Computed values

Formula, Case, Functional, Remark, (0/-1) charge transition level above the VBM of amorphous La2O3 [eV]
extra O atom at an interstitial site near the amorphous La2O3/amorphous SiO2 interface, "distance to interface 1 = 5.3 Å, in a-La2O3, local coordination 3 La + 1 O at q = +2, 4 La at q = -2", HISS, one site in one model; a metastable level in HSE06; includes a wider rearrangement of the stack; the same calculation in HSE06 missed its lab check, 2.63